Simulation summary

orthorhombic Rh5Sc2Si in Cmmm, orthorhombic by DFT-r2SCAN => B_0 199 GPa
orthorhombic Nb2Ti in Cmcm, orthorhombic, (001)-oriented surface by DFT-PBEsol => specific surface energy 2.10 J m-2
Ba2CrO5 in C2/m by DFT-r2SCAN => D_calc 4.65 g/cc, energy above the convex hull of competing phases 8 meV per atom, E_coh 5.34 eV atom⁻¹
Bi2SiO5 in Cmc21 by DFT-r2SCAN => ΔH_f -1.98 eV atom⁻¹